Simulation summary

| compound | system | method | remark | migration barrier of the pair of substitutional Ar and a vacancy on Rh sites (along [-101]) [eV] | migration barrier of the pair of substitutional Ar and a vacancy on Rh sites (along [1-21]) [eV] |
|---|---|---|---|---|---|
| Ar diffusion along the Rh(111)/Al-terminated α-Al2O3(0001) coincidence interface | matched at 3:1 surface cells, rotated by 30°, Al2O3 strained by -2.2% and -2.2% | DFT-PBEsol | the same calculation in r2SCAN missed its lab check; an idealized interface; the cell's two interfaces act on each other across the thin layer | 2.51 | 2.51 |